DFT results

DFT (PBEsol) predicts that the (100) face of AuRh2Y2 [P4/mbm] (10.7 Å film) has a work function of 3.27 eV.
DFT (PBEsol) gives GePb4Te5 [I4] (remark: without LO-TO splitting) a top optical phonon of 126 cm-1.
DFT (PBEsol) gives the (010) face of Co2Ni3Pd [C2/m] (11.4 Å film) a density of states within about 0.2 eV of the Fermi level of 1.314 states/eV per atom, a spin polarisation near the Fermi level of -74.27 % and a largest spin moment on one atom of 2.000 μB.
MACE-MPA-0 (machine-learned potential) gives the (10-10) surface of TiPd7Cu4 [P-3m1] (11.1 Å film) (remark: doubtful: the cell's symmetry or starting geometry may have kept it from a lower structure) a surface energy of 1.49 J/m2.
DFT (PBEsol) predicts that Li5Lu [C2/m] has a density of states within about 0.4 eV of the Fermi level of 0.645 states/eV per atom, a shear modulus (Hill average) of 7.97 GPa, a Young's modulus (Hill average) of 20.93 GPa, a highest zone-centre vibration of the computed cell of 340.3 cm⁻¹, a Poisson's ratio (Hill average) of 0.314 and a longitudinal speed of sound in a polycrystal of 3.267 km/s.
r2SCAN meta-GGA gives a neutral oxygen interstitial (O(i)) in Ta5TiW6 [C2/m] (24-atom cell) a density of states within about 0.4 eV of the Fermi level of 0.639 states/eV per atom.
r²SCAN+SOC predicts that lanthanum-site zirconium (ZrLa) (next to 1 Ag and 2 Rh) in AgLa8Rh5 [I-4] (1 in 16) (remark: doubtful: it includes the strain energy of another functional's geometry) has a substitution energy of 0.63 eV.
r2SCAN meta-GGA predicts that a neutral phosphorus antisite on the antimony site (PSb) in In4P3Sb [R3m] (32-atom cell, from the pure elements) has a defect formation energy of -0.52 eV.
r2SCAN meta-GGA gives bismuth-site iron (FeBi) (site 1 of 2) in Bi3La4Te [I4/mmm] (1 in 12) a density of states within about 0.4 eV of the Fermi level of 0.327 states/eV per atom.
HSE12s gives the (100) face of FeNi2Rh [I4/mmm] (3.6 Å film) a density of states within about 0.2 eV of the Fermi level of 0.280 states/eV per atom, a spin polarisation near the Fermi level of -23.54 % and a largest spin moment on one atom of 3.508 μB.
HSE06 hybrid DFT gives a neutral Y vacancy in Y2Sn3Sb [I41/amd] (24-atom cell, from the pure elements) (remark: doubtful: it includes the strain energy of another functional's geometry) a defect formation energy of 3.82 eV.
HSE06 hybrid DFT gives the (10-10) face of Cu2SnZr [P6_3/mmc] (7.4 Å film) a work function of 3.36 eV.